PBE+D3(BJ) predicts that a neutral platinum vacancy (next to 6 Se) in Pt₂SSe₂Te in P3m1 (24-atom supercell, referenced to the pure elements) (remark: doubtful: it relaxed to a cell whose proportions differ from the given one's by over 8%) has an energy of formation of 2.32 eV.

DFT-r2SCAN predicts that a neutral aluminum vacancy in AlRu₂Nb in P4/mmm (32-atom supercell, referenced to the pure elements) (remark: doubtful: it includes the strain energy of another functional's geometry) has an energy of formation of 3.39 eV.

AM05 predicts that neutral phosphorus on the arsenic site in Al₂PAs in P3m1 (36-atom supercell, referenced to the pure elements) (remark: doubtful: it includes the strain energy of another functional's geometry) has an energy of formation of -0.23 eV.

PBE+D3(BJ) predicts that a neutral aluminum vacancy in aluminum nitride in R-3m (biaxially strained by +0.8% in the (111) plane, supercell of 32 atoms, nitrogen-rich) (remark: doubtful: it includes the strain energy of another functional's geometry) has an energy of formation of 5.36 eV.

DFT (LDA) predicts that a neutral ruthenium vacancy in ThCr2Si2-type Ru₂BaAs₂ (25-atom supercell, referenced to the pure elements) (remark: doubtful: it includes the strain energy of another functional's geometry) has an energy of formation of 1.05 eV.

LAK predicts that a neutral yttrium vacancy in NaCl-type yttrium arsenide (32-site supercell, μ_Y at the Y-rich limit) (remark: doubtful: it includes the strain energy of another functional's geometry) has an energy of formation of 6.35 eV.

DFT-r2SCAN predicts that a neutral In-on-Sb antisite (site 4 of 4) in In3GaSb4 in R3m (32-atom cell, from the pure elements) has an energy of formation of 1.39 eV.

DFT-PBE gives neutral germanium on the silicon site in GeSiO₄ in P2₁/c (36-atom supercell, referenced to the pure elements) an energy of formation of 3.10 eV.

DFT-PBE gives a neutral phosphorus vacancy (5-fold site) in orthorhombic tungsten diphosphide (36-site supercell, μ_P at the P-rich limit) an energy of formation of 3.11 eV.

DFT-PBE predicts that a neutral lithium vacancy in VZnLi₂O₄ in P-6m2 (32-atom supercell, referenced to the pure elements) has an energy of formation of 2.67 eV.

SevenNet-l3i5+D3(BJ) (machine-learned potential) predicts that a neutral N vacancy in wurtzite GaN in P63mc (36-atom cell, N-rich) has an energy of formation of 4.92 eV.

PET-OMat-S (machine-learned potential) predicts that a neutral tellurium vacancy (site 3 of 4) in BiSbSeTe₂ in P1 (30-atom supercell, referenced to the pure elements) has an energy of formation of 1.17 eV.

MACE-MPA-0 (machine-learned potential) predicts that a neutral lithium interstitial defect in Ge₂SiN₄ in I-42d (28-atom supercell, referenced to the pure elements) has an energy of formation of 1.05 eV.

DFT (LDA) predicts that neutral arsenic on the aluminum site in AlGaPAs in R3m (28-atom supercell, referenced to the pure elements) (remark: doubtful: it includes the strain energy of another functional's geometry) has an energy of formation of 2.62 eV.

PET-MAD-S 1.6 (machine-learned potential) predicts that a neutral niobium vacancy in A15 niobium-germanium (32-site supercell, μ_Nb at the Nb-rich limit) has an energy of formation of 1.90 eV.

DFT-PBEsol gives a neutral Cu interstitial in MgCd2ZnS4 in Pm (32-atom cell, from the pure elements) an energy of formation of 2.29 eV.

vdW-DF gives neutral selenium on the zinc site in pyrite-type zinc diselenide (24-site supercell, μ_Zn at the Zn-rich limit) an energy of formation of 3.77 eV.

DFT-r2SCAN gives a neutral Lu-on-Ni antisite in LuNi2Si2 in I4/mmm (under -1% of biaxial strain in the (001) plane, 25-atom cell, from the pure elements) (remark: doubtful: it includes the strain energy of another functional's geometry) an energy of formation of 3.10 eV.

PBE+D3 gives a neutral bismuth vacancy (site 2 of 2) in BiSbTe₃ in Pmc2₁ (40-atom supercell, referenced to the pure elements) (remark: doubtful: it includes the strain energy of another functional's geometry) an energy of formation of 1.49 eV.

PBE+D4 gives neutral zinc on the magnesium site in ZnMgSi₂O₆ in R3 (40-atom supercell, referenced to the pure elements) (remark: doubtful: it includes the strain energy of another functional's geometry) an energy of formation of 2.68 eV.

PET-OMat-S (machine-learned potential) predicts that a neutral nitrogen vacancy in chalcopyrite magnesium silicon nitride (32-atom supercell, referenced to the pure elements) has an energy of formation of 4.37 eV.

MACE-MPA-0 (machine-learned potential) predicts that a neutral antimony vacancy in Al₃PAsSb in P3m1 (24-atom supercell, referenced to the pure elements) has an energy of formation of 2.16 eV.

BLYP gives neutral interstitial magnesium in alpha-magnesium antimonide (biaxially strained by -1.5% in the (0001) plane, supercell of 45 atoms, magnesium-rich) (remark: doubtful: it includes the strain energy of another functional's geometry) an energy of formation of 2.04 eV.

DFT-PBEsol predicts that neutral germanium on the nickel site (next to 4 Ge, 4 Pt and 2 Si) in Ni₂Pt₂SiGe₃ in Pm (32-atom supercell, referenced to the pure elements) has an energy of formation of 2.36 eV.

MS2 predicts that a neutral gallium vacancy in AlGaIn₂N₄ in Pm (32-atom supercell, referenced to the pure elements) (remark: doubtful: it includes the strain energy of another functional's geometry) has an energy of formation of 5.97 eV.

r2SCAN+D3(BJ) predicts that a neutral selenium vacancy (site 1 of 4) in Mo₄S₃Se₄Te in Pm (24-atom supercell, referenced to the pure elements) has an energy of formation of 2.93 eV.

rev-vdW-DF2 gives a neutral germanium vacancy in GeSnSSe in R3m (28-atom supercell, referenced to the pure elements) (remark: doubtful) an energy of formation of 1.21 eV.

DFT-r2SCAN gives neutral antimony on the tellurium site (site 2 of 2) in Sb₂OTe₂ in C2/m (30-atom supercell, referenced to the pure elements) (remark: doubtful: it includes the strain energy of another functional's geometry) an energy of formation of 0.81 eV.

SevenNet-l3i5 (machine-learned potential) predicts that neutral tin on the silicon site in SnGe₄Si in P3m1 (54-atom supercell, referenced to the pure elements) has an energy of formation of -0.14 eV.

r2SCAN+D3(BJ) predicts that a neutral lithium interstitial defect in yttrium oxide in R-3c (30-site supercell, μ_Y at the Y-rich limit) (remark: doubtful: it includes the strain energy of another functional's geometry) has an energy of formation of 1.91 eV.

PBE+D3(BJ) gives a neutral selenium vacancy (site 2 of 3) in Nb₂SSe₃ in P-6m2 (36-atom supercell, referenced to the pure elements) an energy of formation of 2.65 eV.

DFT-r2SCAN predicts that a neutral aluminum vacancy (site 6 of 6) in Al₁₂MoNb₂Ta in Pmmm (32-atom supercell, referenced to the pure elements) has an energy of formation of 2.26 eV.